Relaxed structures from a DFT study of these cases:
- solid Os(C7H7O)(C5H5) (C7H7O has SMILES CC([O-])=C1C=CC=C1); molecular crystal, hypothetical packing copied from the Ru analogue
- gaseous Os(C7H7O)(C5H5) (C7H7O has SMILES CC([O-])=C1C=CC=C1); hypothetical packing copied from the Ru analogue

They can include metastable forms, forms that only their symmetry keeps from distorting, and reference structures, such as a clean host or a free molecule. Many lattices were held, and may come from another functional.

The crystal (Os(C7H7O)(C5H5)), relaxed in rev-vdW-DF2 with the lattice free:
{"group": "P2_1/c", "cell": {"a": 12.52, "b": 13.493, "c": 5.724, "beta": 90.29}, "sites": [["C", "4e", 0.0278, 0.1419, 0.1846], ["C", "4e", 0.1139, 0.1226, 0.0073], ["C", "4e", 0.1762, 0.6182, 0.8227], ["C", "4e", 0.2257, 0.1271, 0.0856], ["C", "4e", 0.2258, 0.5893, 0.0389], ["C", "4e", 0.2576, 0.6578, 0.6725], ["C", "4e", 0.2642, 0.1542, 0.3167], ["C", "4e", 0.3168, 0.0955, 0.9492], ["C", "4e", 0.338, 0.6112, 0.024], ["C", "4e", 0.3578, 0.6539, 0.7975], ["C", "4e", 0.3779, 0.1409, 0.3194], ["C", "4e", 0.4101, 0.1039, 0.0943], ["H", "4e", 0.0166, 0.223, 0.2002], ["H", "4e", 0.0474, 0.6089, 0.3767], ["H", "4e", 0.0485, 0.113, 0.3589], ["H", "4e", 0.0916, 0.6099, 0.7801], ["H", "4e", 0.186, 0.554, 0.1855], ["H", "4e", 0.2159, 0.1795, 0.4624], ["H", "4e", 0.2456, 0.6875, 0.4977], ["H", "4e", 0.3137, 0.0717, 0.7674], ["H", "4e", 0.3965, 0.5984, 0.1617], ["H", "4e", 0.4302, 0.1557, 0.4679], ["H", "4e", 0.4342, 0.6813, 0.7341], ["H", "4e", 0.4912, 0.0855, 0.0413], ["O", "4e", 0.0917, 0.1063, 0.7986], ["Os", "4e", 0.2965, 0.5019, 0.755]]}

A free molecule (12 C, 12 H, 1 O and 1 Os atoms), relaxed in rev-vdW-DF2:
26
pbc="F F F"
H -2.801 2.377 -1.625
H -2.472 2.94 0.042
H -2.602 1.198 -0.276
H 2.339 -2.809 -0.039
H 1.392 -1.681 -2.326
H 0.256 -3.091 1.682
H -1.266 -1.258 -2.012
H -1.977 -2.142 0.459
H 0.978 0.25 3.054
H 3.051 0.488 1.325
H -1.248 1.216 1.849
H 2.103 1.617 -0.976
O -0.312 2.513 -2.064
C -0.769 2.12 -0.989
C -2.256 2.153 -0.7
C 1.311 -2.511 -0.227
C 0.81 -1.917 -1.439
C 0.207 -2.66 0.685
C -0.601 -1.699 -1.273
C -0.975 -2.157 0.037
C 0.923 0.654 2.046
C 2.024 0.784 1.128
C -0.258 1.157 1.404
C 1.534 1.372 -0.083
C 0.118 1.615 0.079
Os 0.493 -0.529 0.238
